Simulation summary

crystal	symmetry	functional	average volume per atom [Å3/atom]
Hf2Nb2Zn	I4/mmm	optPBE-vdW	19.0